Q: What does DFT-r2SCAN give for tetragonal AlMoRu (I4mm)?
A: The formation energy is -0.4 eV/atom.